Simulation summary

formula  space group  case  functional  remark  E_form [eV/atom]  experiment
calcium cadmium oxide (Ca2CdO3)  #12  -  SevenNet-l3i5 (machine-learned potential)  -  -2.34  -
Fe2Al  P-3m1  -  r2SCAN meta-GGA  -  -0.23  -
palladium nickel tin antimonide (Pd3NiSn2Sb6)  #148  -  MACE-MPA-0 (machine-learned potential)  -  -0.29  -
tin silicide (Sn3Si)  #122  -  HSE06 hybrid DFT  -  0.27  -
magnesium copper tin antimonide (MgCuSn2Sb4)  #82  -  HSE06 hybrid DFT  -  -0.05  -
intermetallic Ru2CuAl3  #123  -  optB88-vdW  -  -0.55  -
intermetallic CoNi2Cu2Al5  #99  -  HSE06 hybrid DFT  -  -0.49  -
Sn3Ge2Si3  #156  -  MACE-MPA-0 (machine-learned potential)  -  0.13  -
Sc2AsSe  Pmmn  -  DFT (PBEsol)  -  -1.60  -
scandium indium telluride (Sc4In3Te)  #65  -  DFT (PBEsol)  -  -0.45  -
intermetallic Au2Cu4Sn3  #12  -  PET-OMAD-S (machine-learned potential)  -  -0.04  -
Cd3Pb4S3Se4  #160  -  MACE-MPA-0 (machine-learned potential)  -  -0.51  -
HNiS2  #31  -  LAK  doubtful: it includes the strain energy of another functional's geometry  -0.34  -
Zr6FeNi  I4/mmm  -  MACE-MPA-0 (machine-learned potential)  -  -0.13  -
CaCdAs  C2/m  -  r2SCAN meta-GGA  -  -0.87  -
C40 chromium disilicide  #180  -  PET-OMat-S (machine-learned potential)  -  -0.34  formation enthalpy = -100.5 kJ/mol, or -0.3472 eV/atom (hexagonal, 298 K)
cadmium titanium carbide (CdTi2C)  #166  -  MS0  doubtful: it includes the strain energy of another functional's geometry  -0.60  -
CdGa4P4Se  #160  -  DFT (PBEsol)  -  -0.39  -
intermetallic PtIr3Al4  #229  -  DFT-LDA  -  -0.91  -
intermetallic Ta3TiMn8Al4  #221  -  BLYP  doubtful: it includes the strain energy of another functional's geometry  -0.27  -
magnesium tin chloride (MgSn2Cl6)  #12  -  r2SCAN+rVV10  -  -1.50  -
intermetallic PtPd3Ga4  #146  -  DFT (PBEsol)  -  -0.70  -
intermetallic TiPt3Au2  #65  -  BEEF-vdW  -  -0.42  -
Cu2HgSnSe2Te2  #1  P1 atomic arrangement with 50% mixed pairs  SOGGA  doubtful: it includes the strain energy of another functional's geometry  -0.11  -
C10H8Cl2CuI2N2  #2  -  r2SCAN+D3(BJ)  -  -0.12  -
intermetallic Ni3AgCu4In4  #156  -  AM05  doubtful: it includes the strain energy of another functional's geometry  0.08  -
yttrium indium oxide (Y9In3O2)  #164  -  MACE-MPA-0 (machine-learned potential)  -  -1.13  -
Sn2Zr2S7Se  #156  -  r2SCAN+D3(BJ)  -  -1.19  -
sodium cadmium lead antimonide (NaCdPbSb)  #216  -  DFT (PBEsol)  -  -0.07  -
Sn4Se3Te  #6  -  MACE-MPA-0 (machine-learned potential)  doubtful: it includes the strain energy of another functional's geometry  -0.39  -
Hg3Cd2Te5  R-3m  -  r2SCAN meta-GGA  -  -0.17  -
Na2O  P-3m1  -  r2SCAN+rVV10  doubtful: it includes the strain energy of another functional's geometry  -1.25  Na2O (anti-fluorite, Fm-3m): formation enthalpy = -99.4 kcal/mol, or -1.44 eV/atom (298 K)